Simulation summary

compound	case	theory	remark	Cu 2p3/2 core-level binding energy relative to E_F (calibrated against one experimental peak) [eV]	Cu 2p3/2 binding energy shift relative to the substrate peak [eV]	Cu 2p3/2 CLS in the initial-state approximation, relative to the substrate peak [eV]	Cu 2p3/2 XPS shift due to final-state effects, measured from the substrate's own peak [eV]
adsorbate-free Cu(111)	surface Cu atom (bonded to 9 Cu, and to In of the adsorbate; level with the adsorbate-free surface's top heavy atom; one of 3 alike) beside reacted (3-dimethylaminopropyl)dimethylindium (split into C6H15InN (on Cu) and CH3 (on Cu)), adsorbed at a surface density of 1.14 × 10¹⁴ per cm²	r2SCAN ΔSCF on r2SCAN+rVV10 geometries	its lab check passed, but had no case like this; other products may be lower	932.73	-0.08	-0.06	-0.02